Calculated properties

Ru (P63/mmc), brittle cleavage along a (0001) sheet of Ta solutes occupying Ru lattice sites, Ta coverage 7.9 atoms nm⁻² or 1 per 2 primitive 1×1 cells, no net cell charge, cleavage through a 2.13 Å interlayer gap
functional: r2SCAN meta-GGA
rigid decohesion energy at an opening of 2.2 Å: 5.281 J/m2
ideal work of separation (rigid, fully separated): 5.800 J/m2

bare (110) surface of rutile GeO2, etch step COF2(g) → COF (on 1 O) + F (on 1 Ge) (COF2 breaking its C-F bond), periodic slab with a lateral area of 1.07 nm²
functional: transition-state theory on rev-vdW-DF2//r²SCAN+rVV10
remark: not checked against measurements; sensitive to the slab's thickness
base-10 logarithm of the reaction rate in s⁻¹ per unoccupied site, starting from the gaseous reactant at 1 Torr and 25 °C: 0.2
base-10 logarithm of the reaction rate in s⁻¹ per unoccupied site, starting from the gaseous reactant at 1 Torr and 250 °C: 0.4
base-10 logarithm of the reaction rate in s⁻¹ per unoccupied site, starting from the gaseous reactant at 1 Torr and 600 °C: 0.8
log10 of the elementary-step rate constant in s⁻¹ from the adsorbed state at T = 25 °C: 2.7
log10 of the elementary-step rate constant in s⁻¹ from the adsorbed state at T = 250 °C: 6.9
log10 of the elementary-step rate constant in s⁻¹ from the adsorbed state at T = 600 °C: 9.1

Cl dopant at the O site of amorphous In-Ga-O with cation ratio In:Ga = 1:1, O site with d(O–Ga) = 1.83 Å and d(O–In) = 2.09, 2.10 Å in the defect-free cell, εF at CBM, μ = ½E(Cl2) and ½E(O2)
functional: HSE06 hybrid DFT
remark: a learned potential made the glass; not checked against measurements; one site in one model; includes a lasting rearrangement of the glass
charged-state formation energy (q = +1): 1.46 eV

4H-SiC (P63mc), interstitial C next to interstitial O, net spin 1 μB at charge -1 and 0 μB at charge -2
functional: DD-r²SCAN
remark: such values missed their lab check
PL FWHM (0 K, hole capture, initial charge -2): 0.36 eV

θ-Al2O3 (C2/m), F_{O}-Mg_{Al} complex, ground-state configuration in each charge state
functional: HSE06 hybrid DFT
remark: not checked against measurements
P_min (q = 0), lowest principal value of the elastic dipole tensor Pij (P > 0 for expansion): 5.3 eV
intermediate eigenvalue of the elastic dipole tensor in charge state 0 (positive for lattice expansion): 7.2 eV
largest principal value of the elastic dipole tensor in charge state 0 (positive for lattice expansion): 9.3 eV

amorphous gallium zinc oxide with an atomic Ga:Zn ratio of 1:2, Zn atom (bonded to 5 O; 3.82 Å from the defect) at an O vacancy holding one H (charge +1; as H on metal; the missing O was bonded to 1 Ga and 3 Zn; nearest metals Ga at 1.8 Å, Zn at 2.3 Å, Zn at 2.4 Å, Zn at 2.5 Å and Zn at 3.6 Å)
functional: r2SCAN meta-GGA
remark: such values missed their lab check; a learned potential made the glass
zinc-67 quadrupolar coupling C_Q: 17.5 MHz
asymmetry parameter of the nuclear quadrupole interaction: 0.72

a-In–Ga–Zn–O with cation ratio In:Ga:Zn = 4:1:1, O atom (bonded to 3 In and 1 Zn; 2.96 Å from the defect) at an O vacancy with one H 2.6 Å away (charge -1; as H on metal; the missing O was bonded to 3 In and 1 Zn; the metals nearest to the vacant site are Ga at 1.7 Å, In at 1.7 Å, In at 2.5 Å, In at 2.9 Å and Zn at 3.2 Å)
functional: r2SCAN meta-GGA
remark: such values missed their lab check; a learned potential made the glass; metals trap two of the electrons, and in HSE06 such forms are almost never as stable as charge +1
¹⁷O quadrupolar coupling constant C_Q: 2.08 MHz
asymmetry parameter of the nuclear quadrupole interaction: 0.42

amorphous InGaZnO4 with 6.9×10¹⁴ OH/cm², reaction O-Hf(NEtMe)3* + H2O → O-Hf(NEtMe)2(OH)* + HNEtMe (co-reactant's ligand exchange; following O-H* + Hf(NEtMe)4 → O-Hf(NEtMe)3* + HNEtMe; the grafted Hf is bonded to two O of the surface), 1.16 nm² slab cell
functional: RPBE//r²SCAN+rVV10
remark: not checked against measurements; one patch of a glass that a learned potential made; the reference surface relaxed to a lower form
pre-reaction adsorption energy, negative when bound: -0.30 eV
reaction energy from separated reactants to separated products: -0.96 eV
ΔE_rxn from the separated reactants to the separated products, at the most favourable site found: -1.39 eV
ΔE_rxn from the separated reactants to the adsorbed products, prior to desorption: -0.72 eV
energy cost of desorbing the gaseous product from the surface: -0.24 eV

pristine (110) facet of Ta, ordered monolayer of the amine C8H19N (R-NH2 → RNH2*, R = octyl), surface density 4.35 molecules per nm², 1 in each cell
functional: optB88-vdW on rev-vdW-DF2 geometries
remark: this kind of calculation missed its lab check; such changes were mostly too negative; noisy by about 0.05 eV
overlayer-induced change in work function ΔW: -2.79 eV

ZrSiO4 (I41/amd), La on Zr's site next to interstitial H, charge 0, atom: O with 1 H at 0.99 Å, 1 Si at 1.70 Å, 1 Zr at 2.37 Å and 1 La at 2.59 Å, 1.0 Å from the defect
functional: HSE06 ΔSCF on r²SCAN geometries
remark: such values missed their lab check
O 1s core-electron binding energy shift (ΔCEBE) relative to the pristine lattice: 2.39 eV

Pd6 cluster on Al(111), most stable configuration found, no reaction with the surface
functional: RPBE
remark: the same calculation in r2SCAN+rVV10 missed its lab check; a larger cell may hold a lower, longer shape; rests on an intact structure that is metastable against reacting with the surface
island binding energy per atom with respect to well-separated adatoms (> 0 if bound): 0.09 eV
ΔE for detaching one adatom to infinite separation on the surface: 0.14 eV
per-atom atomization energy of the supported cluster, to free atoms and the bare surface: 3.80 eV
fragmentation energy into adsorbed clusters of 4 and 2 atoms: 0.18 eV
fragmentation energy into adsorbed clusters of 3 and 3 atoms: 0.15 eV

Sc,H-codoped polar orthorhombic ZrO2 (Pca2₁) with Sc on 6.25% of cation sites and H on 3.12% of anion sites, stress-free, single Zr30Sc2O62H2 special quasirandom structure, collective polarization reversal through the Pbcm intermediate with oxygen crossing the cation planes
functional: DFT (PBEsol)
remark: the same calculation in r2SCAN+rVV10 missed its lab check; real films switch at far lower fields
intrinsic coercive field for forward switching, from the steepest slope of the energy path: 13.8 MV/cm
theoretical intrinsic coercivity from the steepest slope of the polarization-reversal path, backward: 13.9 MV/cm

excess Ir atom in non-crystalline Al2SiO5, charge state q = +2, lowest-energy site per supercell, averaged over supercells
functional: r2SCAN meta-GGA
remark: this method missed its lab check; a learned potential made the glass
separation of the iridium atom from its closest neighbor: 2.03 Å

clean rutile SnO2 (110) surface, ordered monolayer of the carboxylic acid C9H18O2 (R-COOH → RCOO* + H*, R = octyl, H* on a surface anion), surface density 4.66 molecules per nm², 2 in each cell
functional: rev-vdW-DF2
remark: this kind of calculation missed its lab check; sensitive to the slab's thickness; not every molecule is bonded to the surface; protons moved, so the layer isn't quite the equation's product
height of the monolayer's topmost atom above that of the uncoated surface, excluding hydrogen atoms: 10.0 Å

beta-Ga2O3 (C2/m), Ca on Ga's site next to a vacancy of Ga, on the Ga site with 4 O neighbours at a mean 1.84 Å and the Ga site with 6 O neighbours at a mean 2.00 Å, net spin 1 μB at charge +1 and 2 μB at charge 0
functional: r2SCAN meta-GGA
remark: the same atoms are lower as another defect; the spin is unsure; may be a broken-symmetry spin state; the carrier changes its orbital on the way; the host also self-traps holes; from an extrapolated curve; such barriers missed their lab check, and real ones can be far lower
hole capture barrier Eb (classical, CCD, initial charge state q = 0): 0.10 eV
ΔEb for h⁺ capture (Marcus), initial charge state 0: 0.10 eV

Ba-doped m-Hf0.25Zr0.75O2 (P21/c), 6.25 cat% Ba, with 3.12% compensating O vacancies, cell and ions relaxed to zero stress, single Zr23Hf7Ba2O62 SQS cell
functional: r²SCAN+rVV10
mean interatomic distance from Ba to its bonded neighbors: 2.572 Å
mean interatomic distance from Hf to its bonded neighbors: 2.129 Å

H interstitial near the Al2SiO5/GaN(0001) interface, 5.1 Å into GaN from interface 2, N face (000-1) of GaN against Al2SiO5, bonded to 1 N at charge +1 and to 3 Ga at charge -1
functional: TASK
remark: one site in one model; the same calculation in HSE06 missed its lab check
+1/-1 trap level above the GaN valence band edge: 2.72 eV

the reaction Mo(CH2CHCHCH2)3* → Mo(CH2CHCHCH2)2(CH2CHCCH2)* + H* on Mo(110) precovered with 11.4 H per nm², 1.75 nm² cell
functional: harmonic transition-state theory on RPBE//rev-vdW-DF2
remark: may be too fast, as any rise to the separated fragments isn't counted
decadic logarithm of the reactive sticking coefficient at 300 °C in the absence of blocking by the layer: -10.0

a-In–Ga–Zn–O with cation ratio In:Ga:Zn = 3:1:2, O atom (neighbours Ga at 1.90 Å (which has 4 O), Zn at 1.94 Å (4 O), Ga at 2.13 Å (5 O), Ga at 2.30 Å (4 O); 2.84 Å from the defect) at an O vacancy with one H 2.7 Å away (charge 0; as H on metal; the missing O was bonded to 1 In, 1 Ga and 2 Zn; the metals nearest to the vacant site are Ga at 1.7 Å, In at 2.0 Å, Zn at 2.8 Å, Zn at 3.0 Å and Zn at 3.0 Å)
functional: LAK on r²SCAN geometries
remark: not checked against measurements; a learned potential made the glass; it may ionize in a larger cell; this form is never the stable one in HSE06
¹⁷O a_iso: -37.0 MHz
oxygen-17 principal hyperfine parameter A of smallest magnitude: -26.0 MHz
principal ¹⁷O hyperfine coupling constant of intermediate magnitude: -26.3 MHz
principal ¹⁷O hyperfine coupling constant of largest magnitude: -58.8 MHz

electron-impact ion-pair formation from gas-phase AsH2(NiPr2) giving AsH(NiPr2)⁺ and H⁻
functional: ωB97M-V//ωB97X-D3(BJ)
remark: not checked against measurements
thermodynamic threshold (T = 0 K): 8.45 eV

reaction Ni(tmeda)* → Ni* + tmeda* on Al-terminated Ni2Al3(10-11), tmeda: tetramethylethylenediamine
functional: optB88-vdW//rev-vdW-DF2
remark: the same calculation in rev-vdW-DF2 missed its lab check; the surface itself rearranges
barrier height from the adsorbed reactant to the transition state: 1.35 eV

H-passivated Si(100)-2×1 surface made up of H–Si–Si–H dimers, band of the rock of CH3 bonded to C (mixed with the rock of CH2 bonded to two C; rock of CH2 bonded to C and Si; one mode per cell) at the reacting site after the step Si-H* + Si(nPr)Cl3 → Si-Si(nPr)Cl2* + HCl, lateral cell size 1.2 nm²
functional: DFT (PBEsol)
remark: not checked against measurements; the product may have lower forms; rough, from few k-points
in-plane infrared intensity Ix + Iy per cell: 9.5 km/mol

Cu (Fm-3m), brittle cleavage along a (100) sheet of S solutes occupying Cu lattice sites, S coverage 3.92 atoms nm⁻² or 1 per 4 primitive 1×1 cells, no net cell charge, cleavage through a 1.79 Å interlayer gap
functional: RPBE on rescaled r²SCAN geometries
remark: not checked against measurements
energy per unit cross-sectional area to cleave into two relaxed surfaces: 1.782 J/m2

the reaction Rh(cyclo[CH2CH2CHCHCH2CHCHCH])(acac)* → Rh(acac)* + cyclo[CH2CH2CHCHCH2CHCHCH]* on Rh(100), acac: acetylacetonate
functional: rev-vdW-DF2
remark: this method missed its lab check; only an estimate, as no saddle converged
barrier height from the adsorbed reactant to the transition state: 1.21 eV

a-SiO2, 1.4 free OH per square nanometre, reaction Si(SCH3)2* + CH3SH(g) → Si(SCH3)3* + H* (on O) at a top Si atom (originally bonded to 4 O), lateral cell area of 1.45 nm²
functional: rev-vdW-DF2//r²SCAN+rVV10
remark: not checked against measurements; a state is an ion pair, not a neutral adsorbed molecule; a state may be metastable; another Si also takes a fifth neighbour, which the equation doesn't show; one patch of a glass that a learned potential made; the site is in a strained three-membered ring; the surface is metastable, as it has a lower form
ΔE_rxn for the ligand-uptake step: -0.51 eV

MoSi2(10-11) surface reaction MoF3* → MoF2* + F* (hexagonal crystal structure, Si-terminated slab)
functional: harmonic transition-state theory on rev-vdW-DF2
remark: this method missed its lab check on barriers; the saddle has no imaginary mode on a rigid slab; the path may not begin at the reactant's pose
log10 of the reverse rate constant in s⁻¹ at 300 °C, per site at unit coverages: 7.6

Si0.5Ge0.5(100)-(2×1), with one Cl on each dimer atom, etch step (*Si)2GeCl2 + HCl(g) → (*Si)GeCl3 + *SiH (HCl breaking the Ge-Si back bond; once the site has reacted with 1 HCl), at the Ge that starts bonded to Cl at 2.17, Cl at 2.19, Si at 2.41 and Si at 2.43 Å, whose 2.43 Å bond breaks, 1.22 nm² cell
functional: HSE06-D3(BJ)//r²SCAN+rVV10 with a CCSD(T) cluster correction
remark: r2SCAN+rVV10 missed its lab check on barriers; includes the strain of a crowded layer; one random arrangement of the alloy
forward barrier from the adsorbed state: 2.29 eV
ΔE‡ measured from the separated reactants: 2.11 eV
Ea (reverse): 2.40 eV
effective barrier (largest energy rise from an earlier to a later state along the pathway): 2.29 eV

amorphous indium gallium oxide with an atomic In:Ga ratio of 3:1, O atom (neighbours Ga at 2.04 Å (which has 5 O), In at 2.15 Å (6 O), In at 2.18 Å (6 O), In at 2.22 Å (6 O)), non-defective cell, melt-quench realization 5, spectrum broadened by 1 eV, photon energies calibrated using the experimental ZnO peak
functional: r²SCAN with half a core hole
remark: not checked against measurements; a learned potential made the glass
cross section at the 1st of 3 maxima in the O K-edge NEXAFS spectrum: 1.21 Mb
σ_peak (O K-edge, 2nd of 3 peaks): 0.65 Mb
oxygen K-edge X-ray absorption cross section at peak 3 of 3: 0.97 Mb

free-standing HfO2 slab (parent phase: polar orthorhombic Pca21, orientation: (101), cation layers: 8), polar axis [001], adsorbed species: OH⁻ (positive face) and H⁺ (negative face), 2 each per 36 Å²
functional: r²SCAN+rVV10
remark: not checked against measurements; the bare film is only metastable; sensitive to the arrangement of H
ionisation energy minus that of the adsorbate-free film (taken from the bulk valence band edge, mean of both sides): -1.39 eV

Cl monomer on W(100)
functional: DFT (PBEsol)
remark: not checked against measurements
adsorption energy relative to the free atom (negative = bound): -4.839 eV

amorphous In-Zn oxide (In:Zn = 1:3), Zn atom (bonded to 4 O; 3.19 Å from the defect) at an O vacancy (charge +2; the missing O was bonded to 2 In and 2 Zn; nearest metals Zn at 2.3 Å, Zn at 2.4 Å, In at 2.5 Å, In at 2.6 Å and Zn at 2.9 Å)
functional: r2SCAN meta-GGA
remark: such values missed their lab check; a learned potential made the glass; the sign means little, as η is near 1
zinc-67 quadrupolar coupling C_Q: -15.9 MHz
asymmetry parameter of the nuclear quadrupole interaction: 0.93

Si–Si bond rupture on H₂O attack in aqueous medium (silicon represented by the cluster SiF3–SiH2F), 3 additional explicit water molecules, pure water, associative mechanism
functional: LC-ωPBE-D3(BJ)/SMD//B3LYP-D4
remark: this method missed its lab check; the change with temperature is unreliable
decadic logarithm of the Eyring–Polanyi rate per bond in s⁻¹ at 80 °C in neat water: -3.0
decadic logarithm of the Eyring–Polanyi rate per bond in s⁻¹ at 160 °C in neat water: -1.6